With rev-vdW-DF2, we obtain for the band of the O-H stretch of weakly hydrogen-bonded OH bonded to Si (the higher in wavenumber of 2 such; 2 modes per cell) at the reacting site before the step O-SiMe3* + AlCl3 → O-AlCl2* + SiMe3Cl (earlier: SiMe3(NMe2) binds at O-H and loses NMe2 as HNMe2) on hydroxylated α-cristobalite SiO2(101) (single silanols, 4.9 OH/nm²) (supercell cross-section 1.6 nm²) (remark: such values missed their lab check in r2SCAN+rVV10) an ω_harm (intensity-weighted mean) of 3608 1/cm.